Compound	Space group	Case	Functional	Calculated band gap [eV]	experiment
trigonal YScIn₂Al₂N₆	P3m1	-	DFT-LDA	1.37	-
tetragonal hafnium germanate (HfGeO₄)	I-4m2	-	GW (G0W0 from PBE)	5.22	-
hexagonal PtSb	P6₃/mmc	using the PtBi cell parameters	WC	0.00	unstrained PtSb (B8_1, P63/mmc): band gap 0 eV (a metal, no gap)
tetragonal TlKPb₂I₆	P4/mmm	using the CsKPb₂I₆ cell parameters	DFT (PBEsol)	1.32	-
cubic Sr₂SnTiO₆	Fm-3m	uniaxial strain ∥ [110]: +1.2%	rSCAN	3.49	-
B1 yttrium monoantimonide	-	-	TPSS	0.00	-
HfZr3O8	Pmm2	+1% biaxial strain in the (010) plane	r2SCAN meta-GGA	4.71	-
rhombohedral Zn₂HfSnO₆	R3	+2% (0001) biaxial strain	HSE06@PBE	4.34	-
cubic ordered Ba₀.₅Ca₀.₅HfO₃	Fm-3m	-	PBEsol+U	3.61	-
monoclinic ordered Ge₀.₂₅Si₀.₇₅O₂	C2	-	DFT (PBEsol)	4.76	-
hexagonal K₂NaAs	P6₃/mmc	-	DFT-LDA	0.28	-
MgSnGe2Sb4	Cm	-3% uniaxial strain along [010]	r2SCAN meta-GGA	0.00	-
HfSSe	-	atomically thin sheet	GLLB-SC	1.60	-
Zn3S2Te	I-4m2	-4.5% biaxial strain in the (001) plane, other dimensions held	PW91	1.11	-
cubic CdAg	Pm-3m	-	TPSS	0.00	band gap 0 eV (metallic, no gap)
SnTe	P63/mmc	-	r2SCAN meta-GGA	0.48	SnTe (NaCl type, Fm-3m): band gap 0.3 eV
tetragonal Co₄AgCu₃	I4/mmm	+2.4% uniaxial deformation along [001], cell otherwise fixed	revPBE	0.00	-
monoclinic silicon(IV) oxide (SiO₂)	C2	-	HSE06@PBE	7.49	SiO2 (amorphous): band gap 9.1 eV
trigonal Bi₃Te₂Se	P-3m1	-	PBE+D4	0.00	-
Sb₂STe₂	-	atomically thin sheet	GLLB-SC	1.69	-
orthorhombic LuRhCo	Imma	ε_biax = +3% in the (001) plane, all other strains zero	DFT (PBEsol)	0.00	-
Mo5Se6Te4	P3m1	-	DFT (PBE)	0.00	-
Na2TaNbO6	R3	+1% uniaxial strain along [0001], other dimensions held	HSE06@PBE	4.59	-
tetragonal GePbO₂	P4mm	pressure: 3 GPa	PBE0@PBE	1.93	-